{"compound": "Mg2 O3 V1", "space_group": "Immm, orthorhombic", "method": "HSE06", "ε∞": 3.69, "refr. index": 1.92, "birefringence Δn": 0.100, "below-bandgap Fresnel reflectance": 0.099, "αe [Å³ per formula unit]": 6.48}
{"compound": "Mn2Fe(CN)6", "space_group": "P-31m", "method": "HSE06", "ε∞": 3.55, "refr. index": 1.88, "birefringence Δn": 0.148, "below-bandgap Fresnel reflectance": 0.094, "αe [Å³ per formula unit]": 21.8}